I41/amd Mo2N(001) on I-42d AgAlSe2(101) by r2SCAN+rVV10 → shortest distance across 2.57 Å, interface dipole -0.807 eV
TiW(110) (Fd-3m) [bcc (110)] on Ca3SiO(001) (Pnma) by r2SCAN+rVV10 → shortest distance across 2.52 Å, interface dipole 2.69 eV
ZrSi2(010) (Cmcm) on Al2O3(100) (C2/m) by r2SCAN+rVV10 → shortest distance across 2.41 Å, interface dipole 0.448 eV
TiN(100) (Fm-3m) on BaTiO3(100) (P4mm) by r2SCAN+rVV10 → shortest distance across 1.98 Å, interface dipole -1.41 eV
HfGe2(001) (Cmcm) on BiNbO4(010) (Pnna) by r2SCAN+rVV10 → shortest distance across 1.88 Å, interface dipole 0.803 eV
NiSi2(110) (Fm-3m) on Dy2O3(110) (Ia-3) by r2SCAN+rVV10 → shortest distance across 1.71 Å, interface dipole 2.24 eV
TaAs2(20-1) (C2/m) on BaTiO3(010) (Amm2) by r2SCAN+rVV10 → shortest distance across 1.87 Å, interface dipole 1.59 eV
Cmc21 MoP2(111) on R-3m TlSbTe2(0001) by r2SCAN+rVV10 → shortest distance across 2.83 Å, interface dipole 1.11 eV
P63/mmc Re(10-10) on I41/amd NbBO4(110) by r2SCAN+rVV10 → shortest distance across 2.05 Å, interface dipole -1.62 eV
Ag(100) (Fm-3m) on ZnSb2O6(100) (P42/mnm) by r2SCAN+rVV10 → shortest distance across 2.22 Å, interface dipole -2.21 eV
P42/mnm IrO2(110) on P-3m1 HfS2(0001) by r2SCAN+rVV10 → shortest distance across 2.88 Å, interface dipole 0.212 eV
Ti2GaN(0001) (P63/mmc) on Na2O(111) (Fm-3m) by r2SCAN+rVV10 → shortest distance across 3.17 Å, interface dipole 2.14 eV
Cmcm CsCuO(110) on Fd-3m Si(111) by r2SCAN+rVV10 → shortest distance across 3.70 Å
ZrB2(11-20) (P6/mmm) on BaCu2O2(001) (I41/amd), lattice match 2 by r2SCAN+rVV10 → shortest distance across 1.96 Å, interface dipole 1.43 eV
CaO(100) (Fm-3m) on SiC2N4(100) (Pn-3m) by r2SCAN+rVV10 → shortest distance across 1.65 Å, interface dipole -4.75 eV
YSe(100) (Fm-3m) on GaP(100) (F-43m) by r2SCAN+rVV10 → shortest distance across 2.68 Å, interface dipole -1.42 eV
YSi2(10-10) (P6/mmm) on La2SiO5(010) (P21/c), lattice match 2 by r2SCAN+rVV10 → shortest distance across 1.72 Å, interface dipole 1.37 eV
KMgH3(100) (Pm-3m) on LiF(100) (Fm-3m) by r2SCAN+rVV10 → shortest distance across 1.96 Å
V(100) (Im-3m) on CaMg2N2(0001) (P-3m1) by r2SCAN+rVV10 → shortest distance across 1.96 Å, interface dipole 2.54 eV
Fm-3m HfN(100) on I4/mmm Rb2HgO2(001) by r2SCAN+rVV10 → shortest distance across 1.84 Å, interface dipole 0.992 eV
Pm-3m Ba3SnO(100) on P42/nmc ZrO2(100) by r2SCAN+rVV10 → shortest distance across 2.02 Å, interface dipole -0.0820 eV
AuBr(001) (P42/ncm) on Si(100) (Fd-3m) by r2SCAN+rVV10 → shortest distance across 2.27 Å, interface dipole 0.220 eV
CuTe(001) (Pmmn) on AlP(110) (F-43m) by r2SCAN+rVV10 → shortest distance across 3.36 Å, interface dipole -0.479 eV
Fm-3m LaSe(100) on F-43m TiPtSn(110), fit 2 by r2SCAN+rVV10 → shortest distance across 2.89 Å, interface dipole -2.25 eV
P63/mmc NbSe2(0001) on Pmn21 Cu2CdSiS4(110) by r2SCAN+rVV10 → shortest distance across 2.72 Å, interface dipole 0.696 eV
VIr3(100) (Pm-3m) on Bi2TeO6(010) (Cmce) by r2SCAN+rVV10 → shortest distance across 1.77 Å, interface dipole -0.156 eV
Sb(0001) (R-3m) on Ca3SiO(110) (Pnma) by r2SCAN+rVV10 → shortest distance across 2.55 Å, interface dipole 1.59 eV
Pt(110) (Fm-3m) on Sc2O3(110) (Ia-3) by r2SCAN+rVV10 → shortest distance across 2.10 Å, interface dipole 2.01 eV
Al(111) (Fm-3m) on Lu2Si2O7(010) (C2/m), lattice match 3 by r2SCAN+rVV10 → shortest distance across 1.85 Å, interface dipole 2.56 eV
Ta(110) (Im-3m) on Pd3P2S8(0001) (P-3m1) by r2SCAN+rVV10 → shortest distance across 2.35 Å, interface dipole -0.523 eV
Rh(100) (Fm-3m) on Gd3NbO7(010) (Cmcm) by r2SCAN+rVV10 → shortest distance across 2.02 Å, interface dipole 0.423 eV
Ti5Si3(10-10) (P63/mcm) on SiC(110) (F-43m) by r2SCAN+rVV10 → shortest distance across 2.29 Å, interface dipole -1.41 eV